compound	case	theory	remark	quadrupole coupling C_Q of ¹⁷O [MHz]
amorphous InGaZnO4 of low density (5.53 g/cm³)	O atom (bonded to 1 In and 2 Ga; 2.81 Å from the defect) at interstitial H (charge +1; as a hydroxyl; nearest metals Ga at 2.4 Å, In at 2.7 Å, Ga at 2.8 Å, Zn at 2.9 Å and Ga at 2.9 Å)	LAK on r2SCAN geometries	such values missed their lab check; a learned potential made the glass	3.58